First-principles data

Calculations on KLi2P (Fm-3m) with PBEsol+D3 yield a volume of 17.3 Å³/atom.
Calculations on AgSr4 (Pm-3m, no. 221) with DFT-LDA (remark: without LO-TO splitting) yield a highest zone-center phonon of 155 cm-1.